Task: estimate the the study of a defect (r2SCAN, against HSE06's band edges) result for Sb substituting for Te (Sb_Te) in SeSi2Te3 (space group I-4).
Answer: E_form (mid-gap Fermi level, growth conditions favoring the defect) 1.52 eV

Q: What does HSE06 give for InGaTeO6 (space group P321)?
A: The computed electronic band gap is 3.55 eV.

Q: What does r2SCAN+rVV10 give for CuAlTe2 (space group I-42d)?
A: The density is 5.31 g/cm3, the E_compound − E_competing phases is -32 meV per atom and the crystal binding energy relative to isolated atoms is 3.62 eV/atom.
Experimentally, it has a density of 5.5 g/cm³ (chalcopyrite).

Q: What does r²SCAN give for the (120) surface of Li2BaSrP2 (space group Pnnm)?
A: The specific surface energy is 0.68 J m⁻².

Q: What does r2SCAN+U give for Ni5O8 (space group R-3m)?
A: The computed Eg (direct) is 1.36 eV.

Q: What does r2SCAN+rVV10 give for Be4CdTe5 (space group Cmc2_1)?
A: The magnetic moment is 0.00 μB/atom.

Task: estimate the r2SCAN, Reuss's bound at 300 K result for Al2N6W3 (space group P6_3/mcm).
Answer: Reuss bulk modulus KR at 300 K (r2SCAN) 290.1 GPa

Task: estimate the r2SCAN0 result for F36MgPt6Sr4Zn (space group P1).
Answer: computed electronic band gap 5.51 eV

Q: What does r2SCAN+U give for BiLiNi30O32 (space group P4/mmm)?
A: The computed energy gap including spin-orbit interaction is 1.98 eV.

Task: estimate the HSE06 result for C3In2N6 (space group R-3c).
Answer: computed electronic band gap 3.37 eV

Task: estimate the r²SCAN result for Co2NaO4 (space group R-3m).
Answer: density 4.57 g/cm3, crystal binding energy relative to isolated atoms 4.58 eV/atom and DOS at EF 0.248 per eV per atom

Task: estimate the r²SCAN result for Ba2Cd3O5 (space group C2/m).
Answer: compression modulus 99 GPa

Q: What does r²SCAN give for CaZr35 (space group P-6m2)?
A: The magnetic moment is 0.00 μB/atom.

Q: What does r²SCAN give for Al12As15Ga4Ge (space group R3m)?
A: The atomic volume is 22.9 Å^3/atom.

Q: What does r²SCAN give for Ru3Y5 (space group P6_3/mcm)?
A: The density is 6.70 g/cm3, the E_compound − E_competing phases is 36 meV per atom, the crystal binding energy relative to isolated atoms is 5.23 eV/atom and the DOS at EF is 0.66 per eV per atom.

Q: What does HSE06 give for O5Ta2 (space group C2/m)?
A: The computed electronic band gap is 3.88 eV.
Experiment gives O5Ta2 (phase not stated) a band gap of 3.9 eV.